Simulation summary

We ran r²SCAN+rVV10 on amorphous GeTeSe (atomic ratio Ge:Te:Se = 49:33:18) (remark: a learned potential made the glass; its conductivities tend to be high) and found that its amorphous limit of thermal conductivity (Cahill–Pohl) at room temperature is 0.33 W/(m K), its high-temperature limit of the Cahill-Pohl minimum thermal conductivity is 0.33 W/(m K), its longitudinal wave velocity is 2.70 km s⁻¹ and its shear wave speed is 1.48 km s⁻¹.